1. SnGeSi2O8 (Immm): WC (remark: doubtful: it includes the strain energy of another functional's geometry) formation energy referenced to the Cmmm phases of GeSiO4 and SnSiO4 19.82 meV per atom